1. adsorbed F atom on Mo(321): rev-vdW-DF2 nearest-neighbour F_ads–Mo_surf distance 2.10 Å